Simulation summary

Crystal  System  Theory  Remark  Shortest Ru_ads–W_surf bond distance [Å]
(benzene)(1,3-cyclohexadiene)ruthenium adsorbed on bare W(110)  coverage 0.88 per nm², intact  vdW-DF2  partly dissociated, with a bond stretched by over 18%  2.68